| Compound | Space group | System | Theory | Remark | Result |
|---|---|---|---|---|---|
| α-cristobalite SiO2(101) surface with 4.9 single silanol groups per nm² | - | band of the N-Si stretch of SiH bonded to two N and O (mixed with the symmetric N-C stretch of CH3 bonded to N; one mode per cell) at the reacting site after the step Hf-O-H* + SiH(NMe2)3 → Hf-O-SiH(NMe2)2* + HNMe2 (earlier: HfCl4 binds at O-H and loses Cl as HCl, then H2O replaces the grafted group's Cl with OH, releasing HCl (three times)), simulation cell of 1.6 nm² | DFT (PBEsol) | such values missed their lab check in r2SCAN+rVV10; the product may have lower forms | harmonic wavenumber 594 cm-1 |
| β-phase Si3N4 (0001) surface with areal densities of 6.0 NH2/nm² and 6.0 NH/nm² | - | band of the antisymmetric N-H stretch of weakly hydrogen-bonded NH2 bonded to Si (2 modes per cell) at the reacting site after the step N-H* + SiPh(OMe)3 → N-SiPh(OMe)2* + MeOH, simulation cell of 1.5 nm² | DFT (PBEsol) | such values missed their lab check in r2SCAN+rVV10; the product may have lower forms | harmonic wavenumber (intensity-weighted mean) 3478 cm-1 |
| HfO2 | #29 | N-Y pair (N_O–Y_Hf), charge 0, at a 3-fold site of O, C1 symmetry, local vibrational mode: the only one | DFT (r2SCAN) | its lab check passed, but had no case like this; may lie within the host's longitudinal optical band | harmonic wavenumber 815 cm-1; harmonic wavenumber (¹⁵N in place of ¹⁴N at the defect's N) 800 cm-1; harmonic wavenumber (¹⁸O in place of ¹⁶O at an O 1.55 Å from the defect's N) 804 cm-1 |
| Si(001)-2×1 with all other surface sites capped by Cl | - | band of the Se-H stretch of weakly hydrogen-bonded SeH bonded to Si (one mode per cell) at the reacting site after the step H2Se(g) → SeH* + H* (at the two atoms of one dimer (bare Si and bare Si)), simulation cell of 2.4 nm² | r2SCAN+rVV10 | the product may have lower forms | harmonic wavenumber 2388 cm-1; harmonic wavenumber with D in place of H 1700 cm-1 |
| amorphous InGaZnO4 surface carrying 6.9 × 10¹⁴ OH/cm² | - | band of the antisymmetric deformation of CH3 bonded to Al (2 modes per cell) at the reacting site before the step O-AlMe(OiPr)* + H2O → O-Al(OH)(OiPr)* + CH4 (earlier: AlMe2(OiPr) monomer binds at O-H and loses Me as CH4), simulation cell of 1.2 nm² | rev-vdW-DF2 | such values missed their lab check in r2SCAN+rVV10; one small patch, and a learned potential made the glass | harmonic wavenumber (intensity-weighted mean) 1401 cm-1 |
| hydroxylated α-Al2O3(0001), with 15.3 bridging OH per nm² | - | band of the bend of OH bonded to two Al and Ru (the higher in wavenumber of 2 such; one mode per cell) at the reacting site after the step Ru(dmbd)(CO)3 → Ru(dmbd)(CO)2* + CO (dmbd = 2,3-dimethylbutadiene), 1.4 nm² cell | DFT (PBEsol) | such values missed their lab check in r2SCAN+rVV10; the product may have lower forms | harmonic wavenumber 1126 cm-1 |
| clean Si0.25Ge0.75(001)-2×1 | - | band of the Si-H stretch of SiH bonded to two Ge and Si (one mode per cell) at the reacting site after the step PH3(g) → PH2* + H* (at the two atoms of one dimer (bare Si and bare Si)), 2.5 nm² cell | r2SCAN+rVV10 | the product may have lower forms | harmonic wavenumber 2161 cm-1; anharmonic wavenumber (Morse estimate) 2081 cm-1; harmonic wavenumber with D in place of H 1555 cm-1 |
| clean Ir(111) surface | - | band of the skeletal bend at CH bonded to two C and Ir (mixed with the Ir-C stretch of CH bonded to two C and Ir; the 2nd highest in wavenumber of 4 such; one mode per cell) at the reacting site after the step RuCp2 → Ru(C5H5)* + C5H5*, simulation cell of 1.0 nm² | r2SCAN+rVV10 | such values missed their lab check in r2SCAN+rVV10; the product may have lower forms | harmonic wavenumber 646 cm-1; harmonic wavenumber with D in place of H 546 cm-1 |
| clean Ru(0001) surface | - | band of the in-plane vibration of H bonded to three Ru (the 3rd highest in wavenumber of 3 such; 2 modes per cell) at the reacting site after the step SiH2Cl* → SiH2* + Cl* (earlier: SiH2Cl2 dissociates at its bond to Cl), simulation cell of 1.0 nm² | DFT (PBEsol) | such values missed their lab check in r2SCAN+rVV10; two H had left the Si atom beforehand, which the equation doesn't show; the product may have lower forms | harmonic wavenumber (intensity-weighted mean) 786 cm-1 |
| clean Mo(110) surface | - | band of the C-H stretch of CH bonded to two C and two Mo (the lower in wavenumber of 2 such; one mode per cell) at the reacting site after the step aniline → NHPh* + H* (aniline dissociates at a bond to H), simulation cell of 1.1 nm² | rev-vdW-DF2 | such values missed their lab check in r2SCAN+rVV10; the product may have lower forms | harmonic wavenumber 2820 cm-1 |
| wurtzite GaN | P63mc | In on Ga's site next to interstitial F, charge -1, Cs symmetry, local vibrational mode: the 2nd highest of 7 found about its light atoms, mostly of atoms other than the defect's F | RPBE at r2SCAN's lattice | further local modes may be missing | harmonic wavenumber 813 cm-1 |